Simulation summary

r²SCAN run on Zn16Si7CO40 [Cm] finished: modulus of elasticity in shear = 32 GPa, modulus of elasticity in tension = 88 GPa
r²SCAN+rVV10 run on Sr2Cu2In [R-3m] finished: modulus of elasticity in shear = 15 GPa, modulus of elasticity in tension = 39 GPa
r²SCAN run on Y4TlInSe2 [P-6m2] finished: modulus of elasticity in shear = 33 GPa, modulus of elasticity in tension = 85 GPa
r²SCAN run on Cu16Fe7InSn8Se32 [I-42m] finished: modulus of elasticity in shear = 24 GPa, modulus of elasticity in tension = 63 GPa